compound  symmetry  functional  lowest optical phonon at the zone centre (negative if imaginary) [cm⁻¹]
Cu2ZnSnO4  P-3m1, No. 164  SevenNet-l3i5 (machine-learned potential)  32.89
skutterudite NiSb3  -  DFT (r2SCAN)  67.58